Computed values

binary-encounter-Bethe (BEB) theory on G0W0 levels//ωB97X-D3(BJ) predicts that gaseous Si(SH)3 (name: tris(sulfanyl)silicon) (remark: not checked against measurements) has an energy of the electron-impact ionisation cross-section maximum of 58 eV. binary-encounter-Bethe (BEB) theory on G0W0 levels//ωB97X-D3(BJ) predicts that gaseous Ca(OH)2 (name: dihydroxocalcium) (remark: not checked against measurements) has an energy of the electron-impact ionisation cross-section maximum of 76 eV. binary-encounter-Bethe (BEB) theory on G0W0 levels//ωB97X-D3(BJ) predicts that gaseous BF2(OH2) (name: aquadifluoroboron) (remark: not checked against measurements) has an energy of the electron-impact ionisation cross-section maximum of 100 eV. binary-encounter-Bethe (BEB) theory on G0W0 levels//ωB97X-D3(BJ) gives gaseous SiBr (name: bromosilylidyne radical) (remark: not checked against measurements) an energy of the electron-impact ionisation cross-section maximum of 54 eV. binary-encounter-Bethe (BEB) theory on G0W0 levels//ωB97X-D3(BJ) gives gaseous PCl2Br (name: bromodichlorophosphine) (remark: not checked against measurements) an energy of the electron-impact ionisation cross-section maximum of 64 eV. binary-encounter-Bethe (BEB) theory on G0W0 levels//ωB97X-D3(BJ) predicts that gaseous PO2F (name: fluorodioxophosphorus) (remark: not checked against measurements) has an energy of the electron-impact ionisation cross-section maximum of 102 eV. binary-encounter-Bethe (BEB) theory on G0W0 levels//ωB97X-D3(BJ) predicts that gaseous COS (name: carbonyl sulfide) (remark: not checked against measurements) has an energy of the electron-impact ionisation cross-section maximum of 78 eV. binary-encounter-Bethe (BEB) theory on G0W0 levels//ωB97X-D3(BJ) predicts that gaseous C2F5 (name: pentafluoroethyl radical) (remark: not checked against measurements) has an energy of the electron-impact ionisation cross-section maximum of 118 eV. binary-encounter-Bethe (BEB) theory on G0W0 levels//ωB97X-D3(BJ) gives gaseous POI (name: iodooxophosphorus) (remark: not checked against measurements) an energy of the electron-impact ionisation cross-section maximum of 64 eV. binary-encounter-Bethe (BEB) theory on G0W0 levels//ωB97X-D3(BJ) predicts that gaseous AlH2F (name: fluorodihydridoaluminium) (remark: not checked against measurements) has an energy of the electron-impact ionisation cross-section maximum of 78 eV. binary-encounter-Bethe (BEB) theory on G0W0 levels//ωB97X-D3(BJ) predicts that gaseous InHEt2 (name: diethylhydridoindium) (remark: not checked against measurements) has an energy of the electron-impact ionisation cross-section maximum of 72 eV. binary-encounter-Bethe (BEB) theory on G0W0 levels//ωB97X-D3(BJ) gives gaseous SiH2I (name: iodosilyl radical) (remark: not checked against measurements) an energy of the electron-impact ionisation cross-section maximum of 53 eV. binary-encounter-Bethe (BEB) theory on G0W0 levels//ωB97X-D3(BJ) predicts that gaseous Se(NH2)(NEt2) (name: amido(diethylamido)selenium) (remark: not checked against measurements) has an energy of the electron-impact ionisation cross-section maximum of 70 eV. binary-encounter-Bethe (BEB) theory on G0W0 levels//ωB97X-D3(BJ) gives gaseous InH2Cl (name: chlorodihydridoindium) (remark: not checked against measurements) an energy of the electron-impact ionisation cross-section maximum of 70 eV. binary-encounter-Bethe (BEB) theory on G0W0 levels//ωB97X-D3(BJ) gives gaseous Se(SiH3) (name: (silyl)selenium) (remark: not checked against measurements) an energy of the electron-impact ionisation cross-section maximum of 56 eV. binary-encounter-Bethe (BEB) theory on G0W0 levels//ωB97X-D3(BJ) gives gaseous P(NH2)(NHtBu)2 (name: aminobis(tert-butylamino)phosphine) (remark: not checked against measurements) an energy of the electron-impact ionisation cross-section maximum of 72 eV.